Simulation summary

- MgFeAlO4 (No. 91), at 300 kelvin: r2SCAN+U 50% thermal conductivity accumulation frequency at 100 nm grain size 109 1/cm, 90% thermal conductivity accumulation frequency at 100 nm grain size 268 1/cm
- MnZrO3 (No. 161): r2SCAN+U u_rms,∥c(Mn, 298 K) 0.088 Å, rms displacement of Mn perpendicular to c at 298 K 0.077 Å, u_rms,∥c(Zr, 298 K) 0.063 Å, rms displacement of Zr perpendicular to c at 298 K 0.061 Å, u_rms,∥c(O, 298 K) 0.085 Å, rms displacement of O perpendicular to c at 298 K 0.077 Å
- BaCaAs2 (P-6m2), electrons: r2SCAN + SOC (remark: The undoped crystal's own electrons and holes change the coefficient by 10 μV/K or more up to 10¹⁸ per cm³ at 300 K, up to 10¹⁹ at 600 K and up to 10¹⁹ at 900 K, and the second set's often at heavier doping and lower temperature too. Those values hang on the gap, and on giving electrons and holes the same relaxation time. r2SCAN usually makes a gap too narrow. HSE06 gives these bands a gap of 0.44 eV) peak thermoelectric power factor per relaxation time at 300 K 4.3 ×10¹⁰ W/(m K² s), peak thermoelectric power factor per relaxation time at 600 K 17 ×10¹⁰ W/(m K² s), peak thermoelectric power factor per relaxation time at 900 K 38 ×10¹⁰ W/(m K² s)
- Sr3Fe2O5Cl2 (No. 139): r2SCAN+U u_rms,∥c(Cl, 298 K) 0.110 Å, rms displacement of Cl perpendicular to c at 298 K 0.100 Å
- Ag3Mg2PtO6 (No. 12): r2SCAN meta-GGA average phonon frequency of the Ag atoms 126 1/cm, average phonon frequency of the Mg atoms 331 1/cm, average phonon frequency of the Pt atoms 198 1/cm, average phonon frequency of the O atoms 472 1/cm
- calcium aluminum silicon nitride (No. 4), at 300 kelvin: r2SCAN meta-GGA lattice contribution to the thermal conductivity 22 W m⁻¹ K⁻¹, isotope-pure lattice thermal conductivity (LTC) 22 W m⁻¹ K⁻¹, lattice thermal conductivity κL for 100 nm grains 9.1 W m⁻¹ K⁻¹, phonon thermal diffusivity Dph 9.5 mm²/s, volumetric specific heat at constant volume 2.27 MJ/(m³ K), heat-capacity-weighted anharmonic phonon linewidth as a percentage of frequency 0.84
- Sb6O5F8 (No. 1): HSE06 hybrid DFT electronic contribution to the dielectric constant 3.24, refractive index n 1.80, birefringence magnitude 0.165, normal-incidence reflectance below the band gap 0.082, electronic polarizability αe 32.8 Å³ per formula unit
- MoO2Br2 (Cc): r2SCAN and r2SCAN+rVV10 ε(0) 7.4
- Sr2CaBN3 (No. 123), free holes: r2SCAN + SOC thermoelectric power at 900 K and a carrier density of 1e+18 cm⁻³ 696 μV K⁻¹, thermoelectric power at 900 K and a carrier density of 1e+19 cm⁻³ 505 μV K⁻¹, thermoelectric power at 900 K and a carrier density of 1e+20 cm⁻³ 307 μV K⁻¹, thermoelectric power at 900 K and a carrier density of 1e+21 cm⁻³ 118 μV K⁻¹
- Ca6PtO8 (No. 225), at 300 kelvin: r2SCAN meta-GGA 50% thermal conductivity accumulation frequency at 100 nm grain size 102 1/cm, 90% thermal conductivity accumulation frequency at 100 nm grain size 276 1/cm
- ScAlWO6 (No. 163), at 600 kelvin: r2SCAN meta-GGA lattice thermal conductivity along the a axis 3.4 W m⁻¹ K⁻¹, κL,b 3.4 W m⁻¹ K⁻¹, c-axis lattice thermal conductivity 3.0 W m⁻¹ K⁻¹
- Ag2Al2TeS3 (No. 5): r2SCAN meta-GGA heat capacity per unit mass at constant volume and 298 K 0.363 J g⁻¹ K⁻¹
- Cs2SiS3 (No. 12), electron carriers: HSE06 + SOC thermoelectric power at 900 K and a carrier density of 1e+18 cm⁻³ -678 μV K⁻¹, thermoelectric power at 900 K and a carrier density of 1e+19 cm⁻³ -480 μV K⁻¹, thermoelectric power at 900 K and a carrier density of 1e+20 cm⁻³ -283 μV K⁻¹, thermoelectric power at 900 K and a carrier density of 1e+21 cm⁻³ -97 μV K⁻¹
- strontium yttrate (No. 227): r2SCAN meta-GGA heat capacity per unit mass at constant volume and 298 K 0.440 J g⁻¹ K⁻¹
- Nb2VSe4 (No. 12): GGA-PBEsol bulk resistivity at room temperature 260.0 uOhm cm
- Zn2GeSiAs4 (No. 121): HSE06 + SOC S_undoped(300 K) with DOS scattering -197 μV K⁻¹, S_undoped(600 K) with DOS scattering -257 μV K⁻¹, S_undoped(900 K) with DOS scattering -215 μV K⁻¹